Simulation summary

| Formula | Space group | Theory | Result |
|---|---|---|---|
| BaSnS3 | Pnma | r²SCAN | median energy of the optical transitions 5.860 eV |
| trigonal Ca₂CdO₃ | P-3m1, no. 164 | mTASK | median energy of the optical transitions 10.68 eV |
| monoclinic Bi₃SbO₂S₄ | Cm, no. 8 | GW (G0W0 from r²SCAN) | median energy of the optical transitions 4.449 eV |
| monoclinic CaH₄O₂BrCl | Cm, no. 8 | GGA-PBEsol | median energy of the optical transitions 9.255 eV; energy of mixing from CaH4O2Br2 and CaH4O2Cl2 in the C2/m structure 1.847 meV/atom; hole mass (harmonic mean over directions) 1.768 m_e |